Calculated properties

Task: estimate the EAM (force field) result for PdPtZrMg (F-43m) (remark: without LO-TO splitting).
Answer: ω_max(Γ) 312 cm^-1

Q: What does MACE-MPA-0 (machine-learned potential) give for Bi₄AuPd₂ (R-3m) (remark: without LO-TO splitting)?
A: The ω_max(Γ) is 126 cm^-1.

Task: estimate the PET-OMAD-S (machine-learned potential) result for RhRuCaC₂ (I-4m2) (remark: without LO-TO splitting).
Answer: ω_max(Γ) 568 cm^-1

Task: estimate the DFT (PBEsol) result for MnY₆As₂ (P-62m) (remark: without LO-TO splitting).
Answer: ω_max(Γ) 218 cm^-1

Q: What does DFT (PBEsol) give for Cu₂AuRh (P4/mmm) (remark: without LO-TO splitting)?
A: The ω_max(Γ) is 236 cm^-1.

Task: estimate the DFT (PBEsol) result for Rb₂TeSe₂ (Cmc2₁) (remark: without LO-TO splitting).
Answer: ω_max(Γ) 193 cm^-1

Q: What does DFT (PBEsol) give for CsSnSb (P63mc) (remark: without LO-TO splitting)?
A: The ω_max(Γ) is 165 cm^-1.

Task: estimate the PET-MAD-S 1.6 (machine-learned potential) result for W₃VCN₃ (P3m1) (remark: without LO-TO splitting).
Answer: ω_max(Γ) 657 cm^-1

Task: estimate the DFT (PBEsol) result for Sn₂Cu₂Pd (P-6m2) (remark: without LO-TO splitting).
Answer: ω_max(Γ) 231 cm^-1

Task: estimate the DFT (PBEsol) result for ScCr2Ga4 (I4/mmm) (remark: without LO-TO splitting).
Answer: ω_max(Γ) 294 cm^-1

Task: estimate the PET-MAD-S 1.6+D3(BJ) (machine-learned potential) result for Mo₂SSeTe₂ (Cm) (remark: without LO-TO splitting).
Answer: ω_max(Γ) 367 cm^-1

Task: estimate the SevenNet-0 (machine-learned potential) result for NiCoFe₃ (P4mm) (remark: without LO-TO splitting).
Answer: ω_max(Γ) 280 cm^-1

Task: estimate the MACE-MPA-0 (machine-learned potential) result for SnZr₂ (P4/nmm) (remark: without LO-TO splitting).
Answer: ω_max(Γ) 191 cm^-1

Q: What does EAM (force field) give for TaCo6Al5 (Cmmm) (remark: without LO-TO splitting)?
A: The ω_max(Γ) is 322 cm^-1.

Task: estimate the MACE-MPA-0 (machine-learned potential) result for Sc₄AsSe₄ (I4/m) (remark: without LO-TO splitting).
Answer: ω_max(Γ) 224 cm^-1

Q: What does DFT (PBEsol) give for NiAuSnSb (P3m1) (remark: without LO-TO splitting)?
A: The ω_max(Γ) is 216 cm^-1.

Q: What does MACE-MPA-0 (machine-learned potential) give for MgSc3In2 (P4/mmm) (remark: without LO-TO splitting)?
A: The ω_max(Γ) is 258 cm^-1.

Q: What does DFT (PBEsol) give for Ag₂LaMg (P6₃/mmc) (remark: without LO-TO splitting)?
A: The ω_max(Γ) is 227 cm^-1.

Q: What does DFT (PBEsol) give for Mg2LaAs2 (P-3m1) (remark: without LO-TO splitting)?
A: The ω_max(Γ) is 274 cm^-1.

Task: estimate the PET-MAD-S 1.6 (machine-learned potential) result for W₄Ta₂Ti (C2/m) (remark: without LO-TO splitting).
Answer: ω_max(Γ) 231 cm^-1

Q: What does DFT (PBEsol) give for ZnPt₂Ge₂ (P-3m1) (remark: without LO-TO splitting)?
A: The ω_max(Γ) is 207 cm^-1.

Task: estimate the SevenNet-0 (machine-learned potential) result for BiScSr₂O₆ (R-3) (remark: without LO-TO splitting).
Answer: ω_max(Γ) 651 cm^-1

Task: estimate the DFT (PBEsol) result for Sr₄SbTe₂Cl (I4/mmm) (remark: without LO-TO splitting).
Answer: ω_max(Γ) 140 cm^-1

Task: estimate the MACE-MPA-0+D3(BJ) (machine-learned potential) result for Ga₂CuAuO₄ (P-6m2) (remark: without LO-TO splitting).
Answer: ω_max(Γ) 658 cm^-1

Q: What does DFT (PBEsol) give for AlPtCa (P-62m) (remark: without LO-TO splitting)?
A: The ω_max(Γ) is 335 cm^-1.

Q: What does MACE-MPA-0 (machine-learned potential) give for SrMgZn (P4/nmm) (remark: without LO-TO splitting)?
A: The ω_max(Γ) is 203 cm^-1.

Task: estimate the DFT (PBEsol) result for Rb₅Cl₄I (C2/m) (remark: without LO-TO splitting).
Answer: ω_max(Γ) 136 cm^-1

Task: estimate the EAM (force field) result for NiPd₂Co₂ (R3m) (remark: without LO-TO splitting).
Answer: ω_max(Γ) 289 cm^-1

Q: What does DFT (PBEsol) give for MnCr₂V (F-43m) (remark: without LO-TO splitting)?
A: The ω_max(Γ) is 300 cm^-1.

Task: estimate the PET-OMAD-S (machine-learned potential) result for Ta₄CS₅ (C2/m) (remark: without LO-TO splitting).
Answer: ω_max(Γ) 757 cm^-1

Q: What does SevenNet-0 (machine-learned potential) give for Co₅Ir (Cm) (remark: without LO-TO splitting)?
A: The ω_max(Γ) is 266 cm^-1.

Q: What does DFT (PBEsol) give for LaBaTe₂ (R-3m) (remark: without LO-TO splitting)?
A: The ω_max(Γ) is 141 cm^-1.